Formula	System	Theory	Calculated VBM–CBM gap [eV]
K$_{2}$NiO$_{2}$	(110) surface slab, thickness ≈ 11 Å, Fe substituted for the outermost Ni	DFT-HSE06	2.5